HSE06 predicts that a near-interface oxygen vacancy in the a-Al2O3/ZnO(11-20) stack (distance from interface 1 into ZnO = 5.5 Å, 4 bonds to Zn) (remark: one site in one model; a metastable level; this method missed its lab check) has an ET,vert(+2→+1) − EV(ZnO) of 2.77 eV, an E_relax after vertical transition (+2 → +1) of 0.88 eV, an ET,vert(+1→+2) − EV(ZnO) of 0.60 eV, an E_relax after vertical transition (+1 → +2) of 1.29 eV and a mass-weighted atomic displacement on charge capture or emission, ΔQ (+2/+1) of 6.4 amu^½ Å.